DFT results

At the DFT-r2SCAN level, monazite-type CaSO4 shows an E_form of -2.38 eV atom⁻¹. Experimentally, CaSO4 (alpha soluble) has a formation enthalpy of -1425.2 kJ/mol.

According to r2SCAN+rVV10 shifted to the HSE06 gap, HgCdBr3 [C2/m] has a refractive index n for 589 nm light polarised at 24° to the c axis of 2.10, a b-axis refractive index at 589 nm of 2.14 and a refractive index at 589 nm in a direction 17° from the a axis of 2.57.

At the DFT-r2SCAN level, Sc3Ru2Ge [P4/mmm, #123] shows a principal component of the electric field gradient at the ruthenium site of 2.84 ×10²¹ V/m², a η of the EFG at Ru of 0.00, a magnitude of the Ru quadrupole coupling constant of 31.5 MHz, a highest nuclear quadrupole resonance frequency of ruthenium of 9.46 MHz, a principal component of the electric field gradient at the germanium site of -2.40 ×10²¹ V/m² and a η of the EFG at Ge of 0.00.

According to DFT-r2SCAN, Rh6CuZn [C2/m, #12] has an imaginary part of the interband dielectric function at 3 eV of 15 and an imaginary part of the interband dielectric function at 5 eV of 5.6.

At the r2SCAN shifted to the HSE06 gap level, CsRbIrF6 [P312, #149] shows a static refractive index n(0) of 1.46, an electronic part of the relative permittivity (ε_el) of 2.14, a refractive index n (λ = 589 nm) of 1.48, a Δn (long-wavelength limit) of 0.014, a birefringence value (Δn) at λ = 589 nm of 0.019 and a photon energy at which the direct absorption coefficient reaches 1 μm⁻¹ of 5.27 eV.

At the DFT-r2SCAN level, Y3RuAg [C2/m] shows a Drude plasma frequency of 2.43 eV, an rms band velocity at the Fermi level of 3.04 ×10⁵ m/s, a bulk resistivity × electron mean free path of 27.5 ×10⁻¹⁶ Ω m², a ħω_p,min of 2.25 eV, a maximum plasma frequency of 2.67 eV and a ρλ product along the best axis of 23.0 ×10⁻¹⁶ Ω m².

At the r2SCAN+rVV10 level, Sr2CaPd4Bi3 [P-4m2, #115] shows a L* value of 71, a CIE 1976 a* coordinate of 8, a CIE b* of 4 and a C* value in CIELAB color space of 9.

According to DFT-r2SCAN, Y4RuAl [C2/c, #15] has an imaginary part of the interband dielectric function at 3 eV of 12 and an imaginary part of the interband dielectric function at 5 eV of 5.9.